DFT results

| compound | space group | functional | result |
|---|---|---|---|
| Ba2Au5Ga | I4mm | r2SCAN | calculated band gap 0.0 eV |
| orthorhombic Ba6InSn2 | No. 71 | r2SCAN | electrons per atom (filled shells, Ba 5p) 6.0; band centre from the Fermi level (filled shells, Ba 5p) -14.22 eV; electrons per atom (filled shells, In 5s) 1.7; band centre from the Fermi level (filled shells, In 5s) -4.60 eV; electrons per atom (filled shells, In 5p) 3.3; band centre from the Fermi level (filled shells, In 5p) -0.54 eV |
| tetragonal AgGaAl2 | No. 123 | r2SCAN | states at the Fermi level per eV per atom of its element (Ag 4d) 0.054; states at the Fermi level per eV per atom of its element (Ga 4s) 0.12; states at the Fermi level per eV per atom of its element (Ga 4p) 0.18; states at the Fermi level per eV per atom of its element (Al 3p) 0.28 |
| tetragonal Fe3Ga | No. 139 | r²SCAN + spin-orbit coupling | magnetic anisotropy constant 1.75 MJ/m³; magnetic anisotropy energy 0.18 meV per magnetic atom; magnetic anisotropy field 2.4 T; magnetic hardness parameter 0.82; bound on the energy product 652 kJ/m³; spin magnetisation 1.81 T |
| TiNi austenite | - | r2SCAN | reflectance (450 nm) 51 %; reflectance (550 nm) 39 %; reflectance (633 nm) 25 %; reflectance (650 nm) 24 % |
| tetragonal CsK2Ca2Cl7 | No. 139 | r²SCAN+rVV10 shifted to the HSE06 gap | onset of direct absorption at 1 per μm 6.53 eV; calculated onset above band gap 0.17 eV; onset of direct absorption at 10 per μm 7.12 eV; direct absorption at 589 nm 0.00 per μm; efficiency of an ideal solar cell 0.5 μm thick by direct absorption 0.0 % |
| hexagonal Zr3NiPt2Zn3 | No. 189 | r2SCAN | states at the Fermi level 0.60 per eV per atom |
| orthorhombic Li2Mg2(SO4)3 | No. 60 | r2SCAN | energy above hull 0.0 meV/atom; cohesive energy 4.71 eV/atom; density 2.57 g/cm³ |
| trigonal Ba3Bi2 | No. 164 | r²SCAN+rVV10 | shear modulus 12.4 GPa; Young's modulus 32.2 GPa; Poisson ratio 0.30; density 6.00 g/cm³; hydrostatic bulk modulus 26.2 GPa; universal anisotropy index 0.37 |
| orthorhombic Ca4GaN | No. 63 | r²SCAN+rVV10 | states at the Fermi level 0.40 per eV per atom |
| monoclinic Rb6I2BrCl2 | No. 12 | r²SCAN+rVV10 | volume 46 Å³/atom |
| orthorhombic NbAlB4 | No. 71 | r2SCAN | shear modulus 178 GPa; Young's modulus 428 GPa; Poisson ratio 0.20; density 5.06 g/cm³; hydrostatic bulk modulus 235 GPa; universal anisotropy index 0.35 |
| orthorhombic Sr3In4Pb | No. 63 | r2SCAN | colour CIELAB (L*) 81; colour CIELAB (a*) -1; colour CIELAB (b*) -4; colour CIELAB (C*) 4 |
| orthorhombic SrGaO(BO3) | No. 55 | r2SCAN | electron mass (along c) 0.45 m_e; electron mass (along a) 0.54 m_e; electron mass (along b) 0.55 m_e |
| cubic RhIrCuGa | No. 216 | r2SCAN | unscreened plasma energy of free electrons 6.16 eV; lowest plasmon 20.54 eV; plasmonic quality −ε1/ε2 at 633 nm 0.05; sunlight absorbed by an opaque piece 38 %; daylight through a 10 nm film 26 %; mean interband ε2 from 800 to 2500 nm 25 |
| Ca3RhAs2 | Pnma | r2SCAN | mean Bader basin volume (Ca) 14.9 Å³; mean Bader basin volume (Rh) 25.8 Å³; mean Bader basin volume (As) 36.2 Å³ |
| trigonal BaSrPd2As2 | No. 164 | r²SCAN+rVV10 | nearest neighbours (Pd–As) 2.49 Å; nearest neighbours (Sr–Pd) 3.31 Å; nearest neighbours (Ba–As) 3.44 Å |
| monoclinic Ca2Rh2Al3 | No. 12 | r2SCAN | shear modulus 39.7 GPa; Young's modulus 101 GPa; Poisson ratio 0.28; density 4.39 g/cm³; hydrostatic bulk modulus 71.0 GPa; universal anisotropy index 1.4 |
| orthorhombic Zr2Pt | No. 62 | r2SCAN | volume 21 Å³/atom |
| rhombohedral Y8GaGe3Se4 | No. 166 | r²SCAN+rVV10 | reflectance (450 nm) 33 %; reflectance (550 nm) 33 %; reflectance (633 nm) 35 %; reflectance (650 nm) 36 % |
| monoclinic Na2Li2PbO4 | No. 12 | r2SCAN | r2SCAN gap without the coupling 1.92 eV |
| K3Ca3IO8 | R-3m | r2SCAN | nearest neighbours (I–O) 1.90 Å; nearest neighbours (Ca–O) 2.28 Å; nearest neighbours (K–O) 2.72 Å |
| La3Cu9Ga2 | Immm | r2SCAN | reflectance (450 nm) 54 %; reflectance (550 nm) 59 %; reflectance (633 nm) 63 %; reflectance (650 nm) 64 % |
| triclinic BaIn2CrF8 | No. 2 | r²SCAN+U | mean electron effective mass 0.90 m_e |